Calculations on interstitial Cu (Cu_{i}) in ferroelectric LiNbO3 with DFT-r2SCAN (remark: the spin is unsure; a lower state may be missing; the guest may have taken a host atom's site) yield an unpaired electron number in the q = +4 state of 1, an unpaired electron number in the q = +3 state of 2, an unpaired electron number in the q = +2 state of 1, an unpaired electron number in the q = +1 state of 0.0, a local magnetic moment on the Cu atom in charge state +4, within its PAW sphere of 0.44 μB and a local magnetic moment on the Cu atom in charge state +3, within its PAW sphere of 0.95 μB.
With harmonic transition-state theory on RPBE//rev-vdW-DF2, we obtain for SiH2I(ads) → SiH2(ads) + I(ads) on the Mo(110) surface (remark: the saddle is mainly another motion than the bond's breaking) a lg(k_fwd/s⁻¹) at 200 °C of 6.9, a lg(k_fwd/s⁻¹) at 300 °C of 7.9, a lg(k_fwd/s⁻¹) at 400 °C of 8.5 and a log10 k_b (s⁻¹ per site, unit coverages) at 300 °C of -3.2.
Calculations on the O-Cl pair (O_{i}–Cl_{C}) in 4H-SiC (space group No. 186) (4H polytype, charge +1, on the C site with 4 Si at 1.89 Å, atom: O with 2 Si at 1.64 Å, part of the defect) with HSE06 ΔSCF on r2SCAN geometries (remark: such values missed their lab check) yield an O 1s binding energy minus that of oxygen substituting for carbon in charge state +2 of -3.30 eV.
With DFT-PBEsol, we obtain for diffusion of the Al self-interstitial along the (101)[010] symmetric tilt grain boundary in θ-CuAl2 (remark: not checked against measurements; the defect's lowest form includes an antisite, and might come apart; a lower structure of the clean boundary exists) a defect segregation energy with respect to bulk CuAl2 (negative = bound) of -0.71 eV.
Calculations on the gas-phase dissociation GeMe(OMe)2⁺ → GeMe(OMe)⁺ + OCH3 with ωB97M-V//ωB97X-D3(BJ) (remark: not checked against measurements) yield an energy of dissociation at 0 K of 3.70 eV.
Calculations on the protolytic elimination of HF from MoF6 + N2H4 to form Mo(NH2NH)F5 in the gas phase with PBE0-D3(BJ)//ωB97X-D3(BJ) (remark: the same calculation in ωB97M-V missed its lab check on activation energies) yield an activation enthalpy at 298 K relative to the separated reactants on the singlet surface of 19.4 kJ mol⁻¹.
Calculations on MoCl5 adsorbed on a full inhibitor layer of methanesulfonic acid (bound by MeSO3H → CH3SO3* + ½ H2; 6.1 per nm²), less one molecule per cell, on bare W(110) (1.48 nm² cell) with r2SCAN+rVV10 (remark: not checked against measurements) yield an energy change on adsorption of the intact molecule (negative if bound) of -2.37 eV.
With transition-state theory with Eckart tunneling on PBE0-D3(BJ)//ωB97X-D3(BJ), we obtain for the gas-phase oxidative addition Pt(acac)2 + HCl → PtH(acac)2Cl (acac: acetylacetonate) (remark: the same calculation in ωB97M-V missed its lab check on rates; a far lower saddle may exist; may be far slower at low pressure) a log10 of the high-pressure-limit rate constant (cm³ molecule⁻¹ s⁻¹) at 100 °C of -50.5, a log10 of the high-pressure-limit rate constant (cm³ molecule⁻¹ s⁻¹) at 200 °C of -42.5, a log10 of the high-pressure-limit rate constant (cm³ molecule⁻¹ s⁻¹) at 300 °C of -37.3 and a log10 of the high-pressure-limit rate constant (cm³ molecule⁻¹ s⁻¹) at 400 °C of -33.6.
Calculations on gaseous YCl3(NH3) (name: amminetrichloroyttrium) with B2GP-PLYP-D3(BJ)//ωB97X-D3(BJ) (remark: not checked against measurements) yield an ionisation energy (vertical) of 10.78 eV, an adiabatic ionization energy of 10.04 eV, an EA_vert of 0.33 eV, an adiabatic EA of 0.57 eV and a VDE (anion) of 1.23 eV.
With r2SCAN+rVV10, we obtain for Ce:ZrO2 (tetragonal P42/nmc, 12.5 cat.% Ce, clustered on adjacent cation sites) (stress-free, Zr28Ce4O64 cell) (remark: not checked against measurements) a calculated band gap (counting any defect levels) of 2.63 eV.
With RPBE, we obtain for the (40-41) twin boundary of TaN in its WC-type structure (remark: not checked against measurements; a lower structure may exist) an excess energy of the grain boundary per unit area of 2.346 J/m2.
Calculations on the reaction TiBr4* + AlCl3* → AlBrCl3* + TiBr3* on Al-terminated γ-TiAl(110) with rev-vdW-DF2 (remark: this method missed its lab check; close to its periodic image, so may depend on the cell's size; further bonds break past the saddle) yield an energy barrier measured from the isolated adsorbed reactants of 0.86 eV.